Formula	Space group	Theory	Result
MnGaSi	No. 139	r²SCAN	colour CIELAB (L*) 70; colour CIELAB (a*) -4; colour CIELAB (b*) -2; colour CIELAB (C*) 5
ordered Mg0.2Zn0.8Cu	No. 123	r²SCAN	permittivity at 633 nm (ε1) -12; permittivity at 633 nm (ε2) 2.0